Crystal & Symmetry & System & Functional & Result & measured \\
\hline
Na$_{2}$LiRhCl$_{6}$ & R3, #146 & -0.8% strain applied along the [0001] axis & DFT (r2SCAN) & lowest ω$_{opt}$(Γ) (< 0 if imaginary) 67.15 cm-1; relative permittivity ε$_{r}$ (electronic contribution, averaged over directions) 2.959; directionally averaged long-wavelength refractive index 1.720; birefringence Δn (n$_{e}$ − n$_{o}$) -0.114 & - \\
VMoSi3Ge & Cm & - & DFT (r2SCAN) & average volume per atom 13.4 Å3/atom & - \\
PtPdNi$_{2}$Si$_{2}$ & P4mm, #99 & +0.8% strain applied along the [001] axis & LAK & average volume per atom 13.1 Å3/atom & - \\
ScHfN$_{2}$ & R$\bar{3}$m, #166 & - & DFT-PBEsol & compression modulus 245 GPa & - \\
CdHfF6 & Fm-3m & at 16 GPa & PET-OMAD-S (machine-learned potential) & average volume per atom 16.1 Å3/atom & - \\
Gd$_{3}$PdRh$_{5}$In$_{3}$ & Imm2, #44 & - & DFT-PBEsol & mean interatomic distance between rhodium and its 8 nearest neighbouring atoms 2.858 Å & - \\
Ba & Im-3m & +3% biaxial strain in the (001) plane, other dimensions held & DFT-PBEsol & intrinsic resistivity at 300 K 31.9 μΩ-cm & unstrained Ba (Im-3m): resistivity 35 μΩ cm \\
CdIn$_{2}$SiN$_{4}$ & I$\bar{4}$2m, #121 & - & HSEsol & average volume per atom 13.3 Å3/atom & - \\
ScIn$_{3}$GaN$_{5}$ & R3m, #160 & - & PET-MAD-S 1.6+D3(BJ) (machine-learned potential) & compression modulus 147 GPa & - \\
HfSeH$_{2}$ & Pmn2$_{1}$, #31 & - & PET-OMAD-S (machine-learned potential) & compression modulus 107 GPa & - \\
Ba$_{2}$Pd$_{2}$Ag & C2/m, #12 & - & DFT (r2SCAN) & near-Fermi-level density of states (DOS, window half-width ≈ 0.4 eV) 0.449 states/eV per atom; highest Γ-point phonon frequency of the simulation cell 134.6 cm-1 & - \\
Sr$_{2}$Pt$_{3}$Sn & R$\bar{3}$m, #166 & constrained to the Sr$_{2}$Rh$_{3}$Sn lattice & DFT (r2SCAN) & phonon-induced electrical resistivity parallel to the basal plane at 300 K 27.55 μΩ-cm; phonon-limited resistivity along the c axis at 300 K 12.56 μΩ-cm; dimensionless electron–phonon coupling λ$_{el}$-ph 0.433; electronic mean free path at T = 300 K 7.215 nm & - \\
ScTlSe$_{2}$ & P6$_{3}$/mmc, #194 & constrained to the YTlSe$_{2}$ lattice & hybrid DFT (HSE06) & computed band-gap energy 1.34 eV & - \\
Y$_{2}$Cu$_{3}$Zn & Cm, #8 & - & DFT (r2SCAN) & near-Fermi-level density of states (DOS, window half-width ≈ 0.2 eV) 0.627 states/eV per atom; orientationally averaged unscreened plasma frequency 3.958 eV; (ρλ)_avg over directions 14.34 10⁻¹⁶ Ω m² & - \\
Y$_{5}$C & C2/m, #12 & - & DFT (r2SCAN) & average volume per atom 28.3 Å3/atom & - \\
YAlO3 & P3m1 & - & DFT-PBEsol & elastic Debye temperature θ$_{D}$ 415.4 K & - \\